{"formula": "tetragonal TaV5Ni2", "sg": "P-4m2", "xc": "PET-OMat-S (machine-learned potential)", "energy of formation [eV/atom]": -0.12}
{"formula": "Cu4P4As7N", "sg": "P1", "xc": "PET-MAD-S 1.6 (machine-learned potential)", "energy of formation [eV/atom]": 0.08}